Calculations on UPd₂Ge₂ (space group I4/mmm) with r2SCAN yield a smallest germanium–germanium separation d_min of 2.44 angstrom, a minimum palladium–germanium bond distance d_min of 2.52 angstrom and a minimum uranium–germanium bond distance d_min of 3.22 angstrom. Calculations on ordered InAs₀.₅P₀.₅ (space group I4̄2d) with r²SCAN with spin–orbit coupling yield a depth of the split-off band below the valence-band maximum of 0.22 eV, a SOC-induced valence-band spin splitting of 0.00 meV and a conduction-band spin splitting Δ_c of 0.00 meV.